DFT results

DFT-r2SCAN run on iridium (Ir) (space group #225), B interstitial at the (111) coherent twin boundary (remark: not checked against measurements) finished: ΔE_seg, most favourable site in the fault, negative values favouring segregation = 0.213 eV, E_seg at the most stable site near the fault, negative for binding = 0.053 eV
PBEsol on HSE06 geometries run on 4H-carborundum (space group #186), interstitial H neighboring C-site O, 4H polytype, charge 0, spin 1/2, on the quasi-cubic site of C, about C1 symmetry, nucleus: Si with 1 H at 1.55 Å and 3 C at 1.86 to 1.90 Å, 3.29 Å from the atom with the most spin (remark: this charge is never the stable one; the isotropic part lacks core polarization) finished: isotropic hyperfine constant a(²⁹Si) = -193 MHz, b(²⁹Si) (A∥ = a + 2b) = -18.8 MHz
DFT-HSE06 run on diamond cubic Si (space group Fd-3m), interstitial Ge, net spin 1 μB at charge +1 and 0 μB at charge 0, in a metastable form at charge +1 (remark: one charge is never the lowest (negative U); from an extrapolated curve; such barriers missed their lab check, and real ones can be far lower) finished: classical electron trapping barrier from configuration-coordinate potential energy curves, defect charge +1 before capture = 0.36 eV, hole capture barrier E_b (classical, CCD, initial charge state q = 0) = 0.01 eV
RPBE run on B2 nickel monoaluminide (space group #221), Ni-site S (remark: not checked against measurements) finished: relaxation volume = 7.2 Å³, biaxial strain coefficient of the formation energy, (001) plane, tensile strain positive = -46 meV/%, ∂E_form/∂ε for [100] uniaxial loading with free lateral relaxation, tensile strain positive = -14 meV/%
B2GP-PLYP-D3(BJ)//ωB97X-D3(BJ) run on gaseous NbBr, name: niobium monobromide (remark: not checked against measurements) finished: vertical ionization potential = 7.14 eV, IE_ad = 7.03 eV, vertical EA = 0.94 eV
r2SCAN+rVV10 with HSE06 band edges run on rhombohedral bismuth(III) telluride, Te-site B, Wyckoff position 6c, coordinated by 3 Bi and 2 Te at 3.36 Å on average (remark: spin-orbit coupling matters here, and is left out; a charge may not be stable; this method missed its lab check) finished: charge-state transition level (−2/−1) referenced to the VBM = 0.63 eV, charge-state transition level (−2/−1) under the CBM = 0.21 eV
rev-vdW-DF2 run on CH3C(CH2)NH2(ads) → CH2C(CH2)NH2(ads) + H(ads) on the Cu(111) surface (remark: this method missed its lab check) finished: barrier height from the adsorbed reactant to the transition state = 1.14 eV, E_a,app (from the gas-phase reactant) = 0.29 eV
scalar-relativistic r2SCAN run on Mn–Te pair (neutral atoms, isolated), best candidate found for the electronic ground state finished: energy difference ΔE between the second-lowest and lowest electronic configurations found at a separation of 1.8 Å = 0.89 eV
optB88-vdW//r2SCAN+rVV10 run on amorphous Si3N4 with 4.3 NH2 and 4.3 NH per nm², reaction N-H* + Hf(NMe2)4 → N-Hf(NMe2)3* + HNMe2 (Hf(NMe2)4 = tetrakis(dimethylamido)hafnium), 1.16 nm² cell (remark: r2SCAN+rVV10 missed its lab check on barriers; crowded by its periodic images; its edge-sharing tetrahedra may be unusually reactive; one patch of a glass that a learned potential made; the slab has a lower form) finished: TS energy relative to separated reactants = -0.94 eV
scalar-relativistic r2SCAN run on Cl–Re pair (neutral atoms, isolated), head-on impact, CM-frame energies, lowest electronic state obtained (remark: not checked against measurements; lacks spin-orbit coupling, which matters here) finished: classical turning point at 1 eV = 1.719 Å, classical turning point at 3 eV = 1.657 Å, classical turning point at 10 eV = 1.518 Å, classical turning point at 30 eV = 1.316 Å, classical turning point at 100 eV = 1.059 Å
r2SCAN+rVV10//rev-vdW-DF2 run on cyclic C(CC)CHCH(O)CHCH adsorbed on the Ru(10-11) surface (remark: the same calculation in rev-vdW-DF2 missed its lab check) finished: ΔE_f (vs. CH4(g), H2O(g), H2(g)) = 7.24 eV
scalar-relativistic ωB97M-V run on Ca–As pair (neutral atoms, isolated), head-on impact, CM-frame energies, lowest electronic state obtained (remark: not checked against measurements) finished: classical turning point at 1 eV = 2.046 Å, classical turning point at 3 eV = 1.871 Å, classical turning point at 10 eV = 1.604 Å, classical turning point at 30 eV = 1.322 Å, classical turning point at 100 eV = 1.032 Å, classical turning point at 300 eV = 0.767 Å
rev-vdW-DF2 on r2SCAN+rVV10 geometries run on one H2 molecule on free-standing graphene with a divacancy whose 4 rim atoms are replaced by N (remark: r2SCAN+rVV10 missed its lab check on the few such cases measured; one such state, which may not be the lowest) finished: energy relative to the free gas (dissociated and chemisorbed) = -3.06 eV
optB88-vdW//rev-vdW-DF2 run on chlorine transfer from adsorbed SiCl3N(C(CH3)(NCH3))(CH3) to the Ni/Si-terminated NiSi(111) surface leaving adsorbed SiCl2N(C(CH3)(NCH3))(CH3) (remark: the same calculation in rev-vdW-DF2 missed its lab check) finished: E_a,app (from the gas-phase reactant) = -0.55 eV
DFT (LDA) run on a (001) superlattice of rock-salt MgO and BeO, 1 and 1 cation planes in turn, stress-free, space group P21, pseudocubic axes a ≤ b (remark: the same calculation in PBEsol on the r2SCAN+rVV10 structure missed its lab check; the rock-salt cell is probably only metastable) finished: optical relative permittivity parallel to a = 3.01, bb component of the electronic dielectric tensor = 3.06, electronic (ion-clamped) permittivity along c = 3.09
DFT-r2SCAN run on amorphous ternary oxide containing indium and gallium in a mole ratio of 3 to 1, O atom (bonded to 3 In; 2.59 Å from the defect) at interstitial H (charge -1; as a hydroxyl; nearest metals In at 2.4 Å, In at 2.5 Å, In at 2.6 Å, Ga at 2.9 Å and In at 2.9 Å) (remark: such values missed their lab check; a learned potential made the glass; it may ionize in a larger cell; metals trap two of the electrons, and in HSE06 such forms are almost never as stable as charge +1) finished: ¹⁷O quadrupole coupling C_Q (eQV_zz/h) = 4.54 MHz, electric field gradient asymmetry parameter = 0.77
PBE0-D3(BJ) on a saddle from the learned potential OrbMol-v2 run on gas-phase ligand exchange Rh(Me-amd)(CO)2 + AlH3 → RhH(CO)2 + AlH2(Me-amd), Me-amd: N,N'-dimethylacetamidinate (remark: not checked against measurements; DFT didn't confirm this saddle) finished: relative electronic energy of the singlet TS for step 2 of 2 (separated reactants taken as zero) = -176.8 kJ mol⁻¹
rev-vdW-DF2 run on B in place of one Nb atom 1.2 Å below the Si-terminated NbSi2(10-12) surface, B relaxes off the site (remark: this method missed its lab check on pure metals; metastable, as the impurity lies lower away from the site; reference state: metastable, as the impurity lies lower away from the site) finished: energy of the impurity at this site relative to the same kind of site 4.1 Å deep (negative means more stable here) = -1.53 eV
CCSD(T)//ωB97X-D3(BJ) run on the gas-phase dissociative ionization e⁻ + NH2Br → NHBr + H⁺ + 2 e⁻ (remark: not checked against measurements) finished: E_th (thermochemical, 0 K) = 17.55 eV
ωB97X-D3(BJ) run on gaseous AlH3(NH3)⁺, doublet, cation of: amminetrihydridoaluminium finished: largest hydrogen–aluminum–nitrogen bond angle = 113 °
optB88-vdW//rev-vdW-DF2 run on reaction Ti(cyclo[CCHCHCHCH])(N(CH3)2)3* → Ti(N(CH3)2)3* + cyclo[CCHCHCHCH]* on Si-terminated C54-TiSi2(111) (remark: the same calculation in rev-vdW-DF2 missed its lab check; the surface itself rearranges; DFT didn't follow the whole path) finished: barrier height from the adsorbed reactant to the transition state = 0.77 eV
scalar-relativistic PBE0 run on an isolated pair of neutral Ca and Rb atoms, lowest electronic state found, relative to the separate atoms (remark: not checked against measurements) finished: interaction potential at an internuclear distance of 0.25 Å = 8037.7 eV, interaction potential at an internuclear distance of 0.3 Å = 5264.9 eV, interaction potential at an internuclear distance of 0.35 Å = 3661.6 eV, interaction potential at an internuclear distance of 0.4 Å = 2594.6 eV, interaction potential at an internuclear distance of 0.45 Å = 1832.9 eV, interaction potential at an internuclear distance of 0.5 Å = 1334.1 eV
RPBE on r2SCAN geometries run on moly disilicide (MoSi2) (space group #139), Cu interstitial migration (remark: not checked against measurements) finished: migration energy in the (001) plane = 3.08 eV, upper bound on the migration barrier for three-dimensional diffusion = 3.51 eV
PBE0-D3(BJ)//ωB97X-D3(BJ) run on gaseous BS, name: boron monosulfide (remark: this method's mean absolute error is over its lab check's limit) finished: electron affinity (adiabatic) = 2.17 eV
optB88-vdW//rev-vdW-DF2 run on reaction Cu(iPr-amd)* → Cu(CH3CH(CH2)NC(CH3)NCH(CH3)CH3)* + H* on Al-terminated θ-CuAl2(001) precovered with 21.9 Cu per nm², 1.83 nm² cell, iPr-amd: N,N'-diisopropylacetamidinate (remark: the same calculation in rev-vdW-DF2 missed its lab check on clean surfaces' barriers; the surface itself rearranges; counts from the reactant's rearranged layer; the top may be too high, as its layer is in a higher form than the reactant's; the layer is metastable) finished: E_a,app (from the gas-phase reactant) = -3.12 eV
r2SCAN on r2SCAN+rVV10 geometries run on M-phase (P21/c) Hf0.5Zr0.5O2 (-111) film with 6 layers of metal ions and vacuum on both sides, Hf and Zr in alternate planes, bare, doped with 2 Gd for Hf and 1 O vacancy per 44 Å² cell, dopants in the second cation layer (remark: not checked against measurements; includes a move of the O vacancy to the surface) finished: E_sol (from bixbyite Gd2O3, releasing m-HfO2) = 0.253 eV per Gd, change in the vacuum level difference across the slab relative to the undoped slab (surface closer to the dopants minus surface farther away) = -0.34 eV
r2SCAN+rVV10 run on W (110), bare, reaction Ru(chd)(CO)3 → C9H7O3Ru* + H* (by C-H scission; Ru(chd)(CO)3 = tricarbonyl(1,3-cyclohexadiene)ruthenium), simulation cell cross-section 1.13 nm² finished: Bader atomic charge of the C atom taking part in the reaction, at the transition state = -0.06 e, Bader atomic charge of the H atom taking part in the reaction, at the transition state = -0.31 e
r2SCAN+rVV10 run on P21/c ZrO2 co-doped with 6.25% Gd and 3.12% Si on the cation sublattice, charge-compensated by vacancies on 1.56% of O sites, no applied stress, one SQS realization with cell contents Zr29Gd2SiO63 finished: Bader charge of Gd (average) = 2.20 e, Bader charge of Zr (average) = 2.68 e, Bader charge of Si (average) = 3.30 e, Bader charge of O (average) = -1.36 e
LAK run on Ca1 Pt1 Si1 (space group #198), r2SCAN lattice parameters and atomic positions finished: product of bulk resistivity and electron mean free path, ρ₀λ, for constant mean free path = 37.8 ×10⁻¹⁶ Ω m²
ωB97X-D3(BJ) run on insertion reaction NbF5 + SiF2 → Nb(SiF3)F4 in the gas phase finished: entropy of reaction at 298 K and 1 bar = -152.6 J/(mol K), zero-point energy difference (products minus reactants) = 8.0 kJ mol⁻¹
harmonic transition-state theory on rev-vdW-DF2 run on CH3CH_ad → CH3C_ad + H_ad on RhSi(011) (MnP-type, Si-terminated, axes b < a < c) (remark: this method missed its lab check on barriers) finished: log10 of the forward rate coefficient in s⁻¹ at 200 °C = 1.3, log10 of the forward rate coefficient in s⁻¹ at 300 °C = 3.4, log10 of the forward rate coefficient in s⁻¹ at 400 °C = 4.9, log10 of the reverse rate constant in s⁻¹ at 300 °C, per site at unit coverages = 9.6
DFT-HSE06 run on aluminium nitride (AlN), vacancy on the Al sublattice, charge -2, spin 1/2, about Cs symmetry, nucleus: Al with 4 N at 1.88 to 1.90 Å, 4.62 Å from the atom with the most spin, mean of 2 alike (remark: the isotropic part lacks core polarization) finished: smallest-magnitude principal component of A(²⁷Al) = -0.03 MHz, ²⁷Al principal hyperfine constant A_ii (middle in magnitude) = -0.04 MHz, largest-magnitude principal value of the ²⁷Al hyperfine tensor = 3.21 MHz